DFT results

Compound, Symmetry, experimental value, Functional, Result
Sc₂H₂O, P3̄m1, -, "phonons alone in r2SCAN, at 300 K", electron MFP at 300 K from r²SCAN 13.8 nm
Li₂NbO₃, C2/m, -, DFT-r2SCAN, calculated band gap Eg 0.77 eV
rhombohedral BiI₃, -, "formation enthalpy -150.6 kJ/mol (trigonal, D0_5 type, 298.15 K)", DFT-r2SCAN, ΔEf -0.54 eV/atom
Y₂O₂IBr, P4mm, -, r2SCAN+rVV10, volume per atom 21.9 Å³ per atom
Ni₃Ga₇, Im3̄m, -, DFT-r2SCAN, net magnetization 0.00 μB/atom
Hg₂As₃Cl, C2/c, -, DFT-HSE06, calculated lowest direct bandgap 1.91 eV
HfTi₂N₃, P3̄m1, -, DFT-r2SCAN, D_calc 8.55 g/cm3; E_coh per atom 6.91 eV/atom; electronic density of states at the Fermi level N(EF) 0.36 per eV per atom
AlVO2F4, Pc, -, "r2SCAN, of the electrons alone, at long wavelengths", refractive index anisotropy (Δn) 0.324; n 1.821
Mg(IO₃)₂, P2₁, -, DFT-r2SCAN, net magnetization 0.00 μB/atom
Cs₃AsO₄, R3m, -, DFT-HSE06, calculated band gap Eg 5.11 eV
TiPdSb, F-43m, -, DFT-r2SCAN, flat-surface solar absorptance 57 %; negative of the ratio of the real to the imaginary part of the permittivity at 633 nm 0.00; spectral reflectance at 633 nm 44 %; daylight transmittance at a film thickness of 10 nm 24 %; reflectivity difference ΔR between polarisations at λ = 633 nm 1 points; middle principal plasma frequency normalised by the highest 1
Cr₂IrB₂, P4/mbm, -, DFT-PBEsol, D_calc 10.86 g/cm3; electronic density of states at the Fermi level N(EF) 0.64 per eV per atom